Simulation summary

elementary step Si<sub>3</sub>H<sub>8</sub>* → SiH<sub>3</sub>SiH<sub>2</sub>SiH<sub>2</sub>* + H* on CoSi(100) (Co/Si termination, Cl precoverage 8.5 nm⁻²), surface cell area 1.17 nm²
functional: harmonic transition-state theory on r²SCAN+rVV10//rev-vdW-DF2
remark: the same calculation in rev-vdW-DF2 missed its lab check on clean surfaces' barriers; the surface itself rearranges; the layer rearranges into a higher form than its reference, and a lower one may exist; the slab's lower magnetic state isn't used
log10 of the reverse reaction rate per site in s⁻¹ at unit coverages and 300 °C: 10.9
log10 of the reactive sticking coefficient at 300 °C, neglecting site blocking by the layer: -9.2

chlorine substituting for oxygen in amorphous indium zinc oxide with In:Zn = 2:1, O site originally coordinated by two Zn at 1.96 and 2.04 Å and two In at 2.13 and 2.20 Å
functional: DD-PBE0
remark: a learned potential made the glass; not checked against measurements; one site in one model
incorporation energy of ½Cl<sub>2</sub> into the O vacancy (initial charge 0, final charge +1, Fermi energy at the CBM, negative if exothermic): -1.71 eV
incorporation energy of ½Cl<sub>2</sub> into the O vacancy (initial charge +2, final charge +1, Fermi energy at the CBM, negative if exothermic): -1.64 eV

HfZrO<sub>4</sub> in Pc, lanthanum–vacancy complex (LaHf–VO), polar orthorhombic phase, Hf and Zr in alternate (001) planes, charge -2, spin 1/2, on the O site with 2 Hf and 1 Zr at a mean 2.11 Å, about C1 symmetry, nucleus: Zr with 7 O at 2.04 to 2.33 Å, 6.19 Å from the atom with the most spin
functional: hybrid DFT (HSE06)
remark: hardly checked against measurements for such a metal; the orbital term is left out, and may be large; the isotropic part lacks core polarization
⁹¹Zr anisotropic hyperfine coupling constant b (A∥ = a + 2b): -3.26 MHz

CoSi<sub>2</sub> in Fm-3m, gallium-on-cobalt substitution (GaCo)
functional: PBEsol on r²SCAN geometries
remark: not checked against measurements
defect formation energy of dissolved Ga, chemical potentials fixed by bulk Ga and bulk Co: 2.33 eV

interstitial H near the interface of SiO2 on Ge(001), 5.6 Å into the amorphous SiO2 from interface 2, bonded to 1 O at charge +1, bonded to 1 Si at charge -1
functional: hybrid DFT (HSE06)
remark: one site in one model; one charge is only metastable; its depth differs with its charge; this method missed its lab check
(+1/-1) charge transition level above the VBM of amorphous SiO<sub>2</sub>: 4.65 eV
(+1/-1) charge transition level below the CBM of amorphous SiO<sub>2</sub>: 2.83 eV

pristine surface of amorphous InGaZnO<sub>4</sub>, C atom (bonded to H and 2 C; one of 3 alike) of intact adsorbed pyridine, adsorbed at a surface density of 0.86 × 10¹⁴ per cm²
functional: HSE06 ΔSCF on r²SCAN+rVV10 geometries
remark: not checked against measurements; one small patch, and a learned potential made the glass
core-level C 1s binding-energy shift relative to C bonded to H and 2 C in gaseous pyridine, a mean over 3 such atoms: 0.71 eV

m-HfO<sub>2</sub>, tantalum–hydrogen complex (Ta<sub>Hf</sub>–H<sub>i</sub>), N↑ − N↓ equivalent to 0 μB at q = 0 and 1 μB at q = -1
functional: DD-r²SCAN
remark: such values missed their lab check
vertical luminescence energy for conduction-band electron capture, initial defect charge 0: 0.26 eV
optical ionization energy (vertical) for electron detrapping from charge -1: 2.12 eV

transition structure for formation of ReHF<sub>5</sub> and SiHCl<sub>2</sub>F via gas-phase ligand exchange of ReF<sub>6</sub> with SiH<sub>2</sub>Cl<sub>2</sub>, on the S = 1/2 spin surface
functional: ωB97X-D3(BJ)
Re···F separation in the bond undergoing cleavage: 1.95 Å
bond order (Mayer) of the Re–F bond undergoing cleavage: 0.73
Si···H separation in the bond undergoing cleavage: 1.54 Å
bond order (Mayer) of the Si–H bond undergoing cleavage: 0.58
forming Re–H bond length: 1.86 Å
Mayer bond index for the forming Re-H bond: 0.36

reaction N2* → 2 N* on Si-terminated NbSi2(10-12) precovered with 5.9 N per nm², surface cell area 1.53 nm²
functional: harmonic transition-state theory on r²SCAN+rVV10//rev-vdW-DF2
remark: the same calculation in rev-vdW-DF2 missed its lab check on clean surfaces' barriers; the surface itself rearranges; counts from the reactant's rearranged layer
log10 of the reactive sticking coefficient at 300 °C, neglecting site blocking by the layer: -8.3

the gas-phase protolysis WF3I3 + HI → WF2I4 + HF
functional: ωB97X-D3(BJ)
distance between the W and F atoms of the reacting bond in the first reactant: 1.84 Å
W-F Mayer BO (reacting bond, reactant 1): 1.09
Hirshfeld partial charge on the W atom of the first reactant: 0.61 e
H–I bond length (reacting bond, second reactant): 1.61 Å
Mayer bond order of the reacting H-I bond in the second reactant: 0.99

reaction Ti(N(CH3)2)3Cp(g) + [AlI3]2(g) + 3 H2(g) → TiAl(s) + AlCp(g) + 3/2 HN(CH3)2(g) + 3/2 CH3NCH2(g) + 6 HI(g)
functional: r²SCAN+rVV10//rev-vdW-DF2
remark: this method missed its lab check, putting depositions too far uphill
electronic energy change of the reaction, ΔE: 11.38 eV
free energy of reaction, ΔG<sub>r</sub>, at 200 °C and a partial pressure of 1 bar for each gas: 7.26 eV
free energy of reaction, ΔG<sub>r</sub>, at 300 °C and a partial pressure of 1 bar for each gas: 6.49 eV
free energy of reaction, ΔG<sub>r</sub>, at 400 °C and a partial pressure of 1 bar for each gas: 5.73 eV

Si, bismuth–silicon complex (Bi<sub>Si</sub>–Si<sub>i</sub>), total spin moment of 0 μB in the +1 charge state and 1 μB in the 0 charge state, with a metastable structure in the +1 charge state
functional: hybrid DFT (HSE06)
remark: it has rearranged away from the named sites; such values missed their lab check
relaxation energy in charge state +1, from the equilibrium geometry of charge state 0: 0.03 eV
Huang–Rhys factor S for relaxation in charge state +1 from the geometry of charge state 0: 3.0
effective mode energy in charge state +1, one-dimensional +1/0 configuration coordinate: 12 meV
relaxation energy in charge state 0, from the equilibrium geometry of charge state +1: 0.04 eV
Huang–Rhys factor S for relaxation in charge state 0 from the geometry of charge state +1: 3.1
effective mode energy in charge state 0, one-dimensional +1/0 configuration coordinate: 12 meV

a shorted capacitor of tetragonal (P4mm) KNbO3 (001) between Rh(001) electrodes, 16 cation planes thick, ending in NbO2 below and KO above, fcc Rh strained to fit the film, abrupt single-domain model, polarized toward the top interface, reached by spontaneous reversal from the opposite polarity, planes counted from the interface that the polarization points away from
functional: r²SCAN+rVV10
remark: not checked against measurements
layer-projected DOS at the Fermi energy, cation layer 1: 0.13 per eV per cation
layer-projected DOS at the Fermi energy, cation layer 2: 0.0038 per eV per cation
layer-projected DOS at the Fermi energy, cation layer 3: 0.0063 per eV per cation
layer-projected DOS at the Fermi energy, cation layer 4: 0.00013 per eV per cation
layer-projected DOS at the Fermi energy, cation layer 5: 0.00047 per eV per cation
layer-projected DOS at the Fermi energy, cation layer 6: 6.2e-06 per eV per cation

Cu5 supported on trimethylsilylated α-cristobalite SiO<sub>2</sub>(101) with OSiMe3 and OH surface densities of 2.4 and 2.4 nm⁻², respectively, most favorable adsorption geometry found, cluster unreacted with the surface
functional: DFT-PBEsol
remark: the same calculation in r2SCAN+rVV10 missed its lab check; may include a change of the surface itself; an atom lies within the surface; rests on an intact structure that is metastable against reacting with the surface
fragmentation energy into adsorbed clusters of 3 and 2 atoms: 1.65 eV

tetragonal (P42/nmc) HfO<sub>2</sub> with uncompensated O vacancies on 3.12% of the O sites, coherent with the polar phase's (111) plane at 0% biaxial strain, in its own energetically preferred orientation, Hf<sub>32</sub>O<sub>62</sub> simulation cell
functional: DFT (r2SCAN)
remark: the same calculation in r2SCAN+rVV10 missed its lab check; the tetragonal cell has distorted in this method
ΔE vs. polar Pca21 film: 72.5 meV per formula unit

non-crystalline Ga-Zn oxide of metal composition Ga:Zn = 1:1, Ga atom (neighbours O at 1.81, 1.88, 1.89, 2.04 and 2.08 Å; nearest metal Ga at 2.87 Å; 4.92 Å from the defect) at an O vacancy holding one H (charge 0; as H on metal; the missing O was bonded to 2 Ga and 1 Zn; nearest metals Ga at 1.7 Å, Ga at 1.9 Å, Zn at 2.3 Å, Zn at 3.0 Å and Zn at 3.3 Å)
functional: HSE06 on r²SCAN geometries
remark: not checked against measurements; a learned potential made the glass; it may ionize in a larger cell; this method's Ga and In couplings were 30 to 70% too small in two measured radicals; the isotropic part lacks core polarization; this form is never the stable one in HSE06
isotropic hyperfine coupling a<sub>iso</sub> of gallium-69: 153 MHz
⁶⁹Ga hyperfine tensor eigenvalue closest to zero: 149 MHz
principal ⁶⁹Ga hyperfine coupling constant of intermediate magnitude: 149 MHz
largest-magnitude ⁶⁹Ga A-tensor principal component: 162 MHz

interstitial W impurity in hydrogenated silicon nitride dielectric (amorphous SiN:H, [H] = 20 at.%), mean of per-cell minimum-energy sites
functional: PBEsol on r²SCAN geometries
remark: not checked against measurements; the glass is a bond-switching model
transition level ε(+/0) measured from the VBM: 1.42 eV

CH3CH2OH adsorbed on Ru(0001) precovered with 2.5 acac per nm², 1.59 nm² cell, acac: acetylacetonate
functional: r²SCAN+rVV10//rev-vdW-DF2
remark: the same calculation in rev-vdW-DF2 missed its lab check on clean surfaces; the clean surface's cell may differ in width
change in adsorbate binding energy from the clean surface (positive = weakened, negative = strengthened): -0.05 eV

interface-adjacent H interstitial at the coherent Al<sub>0.5</sub>Ga<sub>0.5</sub>N/GaN(0001) heterointerface, 2.6 Å into the Al0.5Ga0.5N from interface 2, the N face, (000-1), of GaN against Al0.5Ga0.5N, bonded to 1 Ga + 1 N at charge +1, bonded to 1 Al + 2 Ga at charge -1
functional: hybrid DFT (HSE06)
remark: one site in one model
integrated spin density in charge state +1: 0.00 Bohr magnetons
d<sub>min</sub> of the H atom (bond to N, q = +1): 1.007 Å
IAO partial charge on H (charge state +1): 0.24 e

cleavage of the Y–O bond by HCl in water for the YCl<sub>2</sub>(H<sub>2</sub>O)-OY(OH)<sub>2</sub>(H<sub>2</sub>O) cluster model of Y<sub>2</sub>O<sub>3</sub>, 1 M pre-complexed etchant, +3 explicit H2O, new metal-ligand bond forms first
functional: r²SCAN-D4/SMD//B3LYP-D4
remark: this method missed its lab check; the change with temperature is unreliable; the metal has fewer neighbors than in many solids, so may react far more easily than its film; the metal may hold too few waters; ωB97M-V's barriers on metals are below measured ones; forms with a further bridge, which can be much lower, were left out
common logarithm of the transition-state theory (TST) rate per bond per second with 1 molar pre-associated etchant at 80 °C: 6.0

a-CaMgSi<sub>2</sub>O<sub>6</sub>, reaction Si-O + HF → Si-F + H-O of one molecule with one Si-O bond, a single typical 1.65 Å bond between the attacked Si (bound to 4 O) and the leaving O (bound to 2 Si, bond angle 121°)
functional: r²SCAN on r²SCAN+rVV10 geometries
remark: barely checked against measurements; a learned potential made the glass; other bonds change too; probably about 0.2 eV too low, to judge by coupled cluster on molecules; the search is unsure in glasses with a metal; includes the molecule's move from another atom, where it may react more easily
activation energy relative to the molecule's lowest-energy state next to the bond: 1.80 eV

4H-SiC in P6<sub>3</sub>mc, chlorine–nitrogen complex (Cl<sub>C</sub>–N<sub>i</sub>), 4H polytype, charge -1, spin 1/2, on the hexagonal site of C, about Cs symmetry, nucleus: Si with 3 C at 1.90 Å, 1 Cl at 1.94 Å and 3 Si at 2.51 Å, with the most spin
functional: hybrid DFT (HSE06)
remark: the isotropic part lacks core polarization
smallest-magnitude principal value of the ²⁹Si hyperfine tensor: -348 MHz
middle principal silicon-29 HFC value by magnitude: -348 MHz
²⁹Si A-tensor eigenvalue of greatest magnitude: -437 MHz

RuO<sub>2</sub> in P4<sub>2</sub>/mnm, helium interstitial migration, highest-energy TS for 3D migration, He coordination: 4 O + 3 Ru
functional: DFT (r2SCAN)
remark: run without spin, though r2SCAN would give the crystal moments
lower vibrational energy ħω of He perpendicular to the migration path (host atoms fixed): 132 meV
energy ħω of the higher of the two He modes transverse to the diffusion path (frozen lattice): 134 meV

amorphous In-Ga-Zn oxide (In:Ga:Zn = 3:2:1), In atom (bonded to 6 O; 2.48 Å from the defect) at an O vacancy (charge +2; the missing O was bonded to 3 In and 1 Zn; nearest metals In at 2.3 Å, In at 2.3 Å, Zn at 2.5 Å, In at 2.5 Å and Ga at 3.4 Å)
functional: LAK on r²SCAN geometries
remark: such values missed their lab check, which had only other elements; a learned potential made the glass; includes a lasting rearrangement of the glass
¹¹⁵In nuclear quadrupole coupling constant (C_Q): 254 MHz

amorphous In-Ga-Zn-O (In:Ga:Zn = 2:1:3), In atom (bonded to 5 O; 2.97 Å from the defect) at interstitial H (charge +1; as a hydroxyl; nearest metals Ga at 2.2 Å, Zn at 2.4 Å, Zn at 2.6 Å, Ga at 2.9 Å and In at 2.9 Å)
functional: HSE06 on r²SCAN geometries
remark: such values missed their lab check, which had only other elements; a learned potential made the glass
¹¹⁵In nuclear quadrupole coupling constant (C_Q): 179 MHz

V on Ta's site in amorphous Ta50N32O18, mean over sites
functional: RPBE on r²SCAN geometries
remark: not checked against measurements; a learned potential made the glass; sites were chosen for an easy hop of the host's atom
defect-pair binding energy with a neighbouring V_Ta (positive: attractive, negative: repulsive): -0.26 eV
excess activation energy of vacancy-mediated hopping over Ta's own (hop barrier difference less vacancy binding): -0.01 eV

IrSi in Pnma, vacancy-mediated platinum diffusion, Si sublattice, paired with V_Si, lattice parameters b < a < c
functional: DFT (r2SCAN)
Bader atomic charge of platinum in the transition-state configuration: -0.66 e
m_Pt at the TS: 0 Bohr magnetons
saddle-point relaxation volume: 3.7 Å3
shortest Pt–Si separation in the transition-state geometry: 2.27 Å
shortest Pt–Ir separation in the transition-state geometry: 2.60 Å

amorphous In-Ga-Zn-O (In:Ga:Zn = 2:1:2), In atom (neighbours O at 2.10, 2.10, 2.15, 2.27, 2.34 and 2.34 Å; nearest metal Zn at 2.89 Å; 3.76 Å from the defect) at interstitial H (charge +1; as a hydroxyl; nearest metals Zn at 2.5 Å, Ga at 2.5 Å, Zn at 2.5 Å, In at 2.7 Å and In at 2.7 Å)
functional: DFT (r2SCAN)
remark: not checked against measurements; a learned potential made the glass; includes a lasting rearrangement of the glass; without the cell's charged background, about 0.2 eV higher per unit of positive charge; with the core hole its sign may differ
initial-state In 1s binding energy relative to the average for indium in the defect-free film: -0.10 eV
initial-state ΔBE(In 1s) vs. the same atom without the defect: 0.45 eV

m-ZrO<sub>2</sub>, titanium–oxygen complex (Ti<sub>Zr</sub>–O<sub>i</sub>), charge state +2
functional: DFT (r2SCAN)
net atomic charge from Bader analysis for one O atom 1.1 Å from the center of the defect: -0.14 e
net atomic charge from Bader analysis for one O atom 1.4 Å from the center of the defect: -0.68 e
net atomic charge from Bader analysis for one O atom 1.5 Å from the center of the defect: -0.66 e
net atomic charge from Bader analysis for one O atom 2.1 Å from the center of the defect: -1.29 e
net atomic charge from Bader analysis for one O atom 2.3 Å from the center of the defect: -1.32 e
net atomic charge from Bader analysis for one O atom 2.4 Å from the center of the defect: -1.25 e

the reactant complex of the gas-phase ligand exchange Ni(tmeda)Cl2 + SiH(CH3)3 → NiH(tmeda)Cl + SiCl(CH3)3, triplet; tmeda: tetramethylethylenediamine
functional: PW6B95-D3(BJ)//ωB97X-D3(BJ)
remark: not checked against measurements
enthalpy at 298 K with respect to the infinitely separated reactants: -31.8 kJ/mol

a free-standing (110) film of 6 cation layers cut from rutile (P42/mnm) TiO2, 2×1 cell, bare, doped with 1 Zn for Ti and 1 O vacancy per 38 Å² cell, dopants in the middle layers
functional: r²SCAN+rVV10
remark: not checked against measurements
mean effective coordination number (ECoN) of Zn: 4.8
average nearest-neighbor bond length of Zn: 1.975 Å
average net Bader charge per Zn atom: 1.38 e
separation of the closest Zn–V_O pair: 2.03 Å
average change in host bond vectors far from the dopant sites: 0.02 Å

RuTi in Pm-3m, bound Cl–vacancy pair, with the vacancy on the Ru site,, Cl with 4 Ti and 1 Ru neighbors
functional: r²SCAN+rVV10 on rescaled r²SCAN geometries
remark: not checked against measurements
interstitial Cl–vacancy binding energy without zero-point correction (positive = attractive): 4.77 eV
zero-point-corrected vacancy binding energy E<sub>bind</sub> of interstitial Cl (ZPE from r2SCAN, positive when binding is favorable): 4.79 eV